DFT results

We ran rMS-RPBEl on Al₅Sb₃Te₃ (Pmm2, no. 25) and found that its electron band mass is 0.22 m0.
We ran PBEsol+U on TaZnLaCaO₆ (Cm, no. 8) (remark: doubtful) and found that its electron band mass is 2.04 m0.
We ran r²SCAN on MgCd5ZnTe7 (R3m) and found that its electron band mass is 0.12 m0.
When Zn₂CdMgS₄ (I4̄2m, no. 121) is calculated with GGA-PBEsol, the electron band mass is 0.18 m0.
When SrLiAs (P6₃/mmc, no. 194) is calculated with GGA-PBEsol, the electron band mass is 0.40 m0.
When Zn₄S₂SeTe (Cm, no. 8) is calculated with LDA, the electron band mass is 0.12 m0.
We ran WC on LaInS2 (R-3m) and found that its electron band mass is 1.27 m0.
When Li₂SiF₆ (P3̄1m, no. 162) is calculated with GGA-PBEsol, the electron band mass is 0.70 m0.
When Cd₂RbBO₃Cl₂ (R32, no. 155) is calculated with HSE, the electron band mass is 0.52 m0.
We ran HSE on AlGaIn₂Sb₄ (I4̄, no. 82) and found that its electron band mass is 0.04 m0.
We ran TASK on Ga₂SSe₂ (I4₁md, no. 109) and found that its electron band mass is 0.57 m0.
When Al₃In₂As₄Sb (Cm, no. 8) is calculated with r2SCAN-L, the electron band mass is 0.08 m0.
When AgYOTe (R3̄m, no. 166) is calculated with r²SCAN, the electron band mass is 0.32 m0.
When NbLiF₆ (Fm3̄m, no. 225) is calculated with r²SCAN (remark: doubtful), the electron band mass is 5.49 m0.
We ran HSE on AgTlS (P4/nmm) and found that its electron band mass is 0.19 m0.
When AlYLu₂O₆ (R3̄, no. 148) is calculated with r²SCAN, the electron band mass is 0.49 m0.
When Pt₃PdTi₄Ge₄ (P4̄3m, no. 215) is calculated with BEEF-vdW, the electron band mass is 0.56 m0.
When In3Ga2P4As (Imm2) is calculated with r²SCAN, the electron band mass is 0.08 m0.
We ran PBEsol+D3 on RbNaS (P4₂/mmc, no. 131) and found that its electron band mass is 0.31 m0.
When Al₄InNAs₄ (Imm2, no. 44) is calculated with optB88-vdW, the electron band mass is 0.07 m0.
We ran rev-vdW-DF2 on GaAlIn₂Se₆ (P1, no. 1) and found that its electron band mass is 0.14 m0.
When Ga₃AlO₄F₄ (P6̄m2, no. 187) is calculated with r²SCAN, the electron band mass is 0.35 m0.
When SnAsSe (Pnna, no. 52) is calculated with r2SCAN+D3(BJ) (remark: doubtful), the electron band mass is 0.39 m0.
When BiCa₄Se₂I (I4/mmm, no. 139) is calculated with HSE, the electron band mass is 0.32 m0.